DFT results

formula  symmetry  system  method  remark  result
MgY2Ag  No. 225  neutral Mg on the Ag site (Mg_Ag), 32-atom host supercell, chemical potentials taken from the elemental phases  HSE  doubtful: it includes the strain energy of another functional's geometry  defect formation enthalpy ΔH_f 0.19 eV
CuIn2Sb2  No. 14  (001) face, 8.4 Å thin film  HISS+SOC  doubtful: it includes the strain energy of another functional's geometry  E_surf 0.34 J/m^2
Ti2CoNiSi2  No. 26  neutral vacant Ni site (Va_Ni), 24 atoms/cell  mBEEF  doubtful: the average over energy may be far from the value at the Fermi level itself, and can even change the other way  electronic density of states near the Fermi level (within about 0.4 eV) 0.711 states/eV per atom
Sc2Zn2O5  No. 164  -  HISS  -  calculated E_gap 5.26 eV
BiCoO3  Pnma  (100) surface, 10.9 Å film  v2-sregTM  -  electron affinity 4.67 eV
Ba3Pd4Zn4  No. 217  (001) face, 7.9 Å thin film  r²SCAN-L  doubtful: it includes the strain energy of another functional's geometry  E_surf 0.78 J/m^2
ScAgAs2  -  (101) surface slab, slab thickness of about 11 Å, indexed in the ordered cell, Ag atoms nearest the surface replaced with Cd  GGA-PBEsol  -  WF 3.33 eV
BaRh2Si2  P21/c  -  r²SCAN  -  atomic volume 20.4 Å³/atom